Computed values

| Crystal | Symmetry | Theory | Computed energy gap [eV] |
|---|---|---|---|
| SrO2 | Pnma | r2SCAN+rVV10 | 3.0 |